{"compound": "alpha-Al2O3", "space_group": "R-3c", "system": "Si on Al's site next to Zr on Al's site", "method": "PBE0", "remark": "some electrons of Si_Al–Zr_Al(-3) may be the host's own; some electrons of Si_Al–Zr_Al(-4) may be the host's own", "transition level above valence band (-3/-4) [eV]": 8.11}
{"compound": "monoclinic zirconia", "space_group": "P2_1/c", "system": "vacant zirconium site", "method": "r2SCAN with HSE06 band edges", "remark": "further charges may be stable", "transition level above valence band (+2/+1) [eV]": 0.16, "transition level below conduction band (+2/+1) [eV]": 5.05, "transition level above valence band (+1/0) [eV]": 0.89, "transition level below conduction band (+1/0) [eV]": 4.32, "transition level above valence band (0/-4) [eV]": 1.90, "transition level below conduction band (0/-4) [eV]": 3.31}
{"compound": "BaSc2Te4", "space_group": "Pnma", "system": "vacant scandium site, crystallographic site 4c, frac. coords. [0.06, 0.25, 0.39]", "method": "hybrid DFT (HSE06)", "transition level above valence band (-1/-3) [eV]": 0.42, "transition level below conduction band (-1/-3) [eV]": 0.62}
{"compound": "BaSc2Si3O10", "space_group": "P2_1/m", "system": "barium-on-scandium antisite defect", "method": "hybrid DFT (HSE06)", "remark": "further charges may be stable", "transition level above valence band (0/-1) [eV]": 0.93, "transition level below conduction band (0/-1) [eV]": 5.91}
{"compound": "Al3O3N", "space_group": "R-3m", "system": "C on O's site", "method": "hybrid DFT (HSE06)", "remark": "further charges may be stable", "transition level above valence band (+4/+3) [eV]": 0.49, "transition level below conduction band (+4/+3) [eV]": 5.36, "transition level above valence band (+3/+2) [eV]": 0.94, "transition level below conduction band (+3/+2) [eV]": 4.91, "transition level above valence band (+2/+1) [eV]": 1.19, "transition level below conduction band (+2/+1) [eV]": 4.66}
{"compound": "Ta9VO25", "space_group": "I-4", "system": "O vacancy, site 8g at 0.18 0.78 0.01", "method": "hybrid DFT (HSE06)", "remark": "further charges may be stable", "transition level above valence band (+2/+1) [eV]": 3.04, "transition level below conduction band (+2/+1) [eV]": 1.01}
{"compound": "Bi12TiO20", "space_group": "I23", "system": "titanium-site manganese", "method": "r2SCAN with HSE06 band edges", "transition level above valence band (+3/+2) [eV]": 0.47, "transition level below conduction band (+3/+2) [eV]": 3.06, "transition level above valence band (+2/+1) [eV]": 0.81, "transition level below conduction band (+2/+1) [eV]": 2.72, "transition level above valence band (+1/-2) [eV]": 2.28, "transition level below conduction band (+1/-2) [eV]": 1.25}
{"compound": "Ca4SiN4", "space_group": "P21/c", "system": "P on Si's site", "method": "hybrid DFT (HSE06)", "transition level above valence band (+1/0) [eV]": 2.43, "transition level below conduction band (+1/0) [eV]": 0.03}
{"compound": "rutile hafnium oxide", "system": "hafnium self-interstitial", "method": "hybrid DFT (HSE06)", "remark": "further charges may be stable", "transition level above valence band (+1/0) [eV]": 4.78, "transition level below conduction band (+1/0) [eV]": 0.85, "transition level above valence band (0/-3) [eV]": 5.29, "transition level below conduction band (0/-3) [eV]": 0.35, "transition level above valence band (-3/-4) [eV]": 5.29, "transition level below conduction band (-3/-4) [eV]": 0.35}
{"compound": "SrYF5", "space_group": "C2/c", "system": "yttrium-site hafnium", "method": "r2SCAN with HSE06 band edges", "transition level above valence band (+1/0) [eV]": 7.83, "transition level below conduction band (+1/0) [eV]": 1.66, "transition level above valence band (0/-1) [eV]": 9.12, "transition level below conduction band (0/-1) [eV]": 0.36}
{"compound": "molybdenite (molybdenum disulfide)", "space_group": "P6_3/mmc", "system": "vacant sulfur site paired with a vacant sulfur site", "method": "DFT (r2SCAN)", "transition level above valence band (0/-1) [eV]": 0.58}
{"compound": "ordered Mg0.5Zn0.5O", "space_group": "R-3m", "system": "zinc-site aluminum", "method": "hybrid DFT (HSE06)", "transition level above valence band (+1/0) [eV]": 4.45, "transition level below conduction band (+1/0) [eV]": 0.02}
{"compound": "Sr2Ge3O8", "space_group": "C2/m", "system": "germanium-site vanadium, 4h site at (0, 0.26, 0.5)", "method": "hybrid DFT (HSE06)", "transition level above valence band (+1/0) [eV]": 1.61, "transition level below conduction band (+1/0) [eV]": 3.05, "transition level above valence band (0/-1) [eV]": 3.32, "transition level below conduction band (0/-1) [eV]": 1.35}
{"compound": "CaAl2O(BO3)2", "space_group": "R-3c", "system": "hydrogen interstitial", "method": "hybrid DFT (HSE06)", "transition level above valence band (+1/-1) [eV]": 4.13, "transition level below conduction band (+1/-1) [eV]": 2.46}
{"compound": "tetragonal perovskite strontium hafnate", "system": "hafnium-site nickel", "method": "hybrid DFT (HSE06)", "remark": "The perfect crystal gains by a distortion that a defect or a carrier set off in another calculation, so it is probably unstable at 0 K, and these numbers are for the undistorted form", "transition level above valence band (+2/0) [eV]": 0.92, "transition level below conduction band (+2/0) [eV]": 4.80, "transition level above valence band (0/-1) [eV]": 1.26, "transition level below conduction band (0/-1) [eV]": 4.46, "transition level above valence band (-1/-2) [eV]": 1.54, "transition level below conduction band (-1/-2) [eV]": 4.18}
{"compound": "Ba2ZnN2", "space_group": "I4/mmm", "system": "vacant zinc site", "method": "hybrid DFT (HSE06)", "remark": "further charges may be stable", "transition level above valence band (+3/+2) [eV]": 0.48, "transition level below conduction band (+3/+2) [eV]": 0.80}